DFT results

Calculations on CaEu2SbO6 (space group P21/c) with DFT-HSE06 yield a computed band gap of 0.00 eV.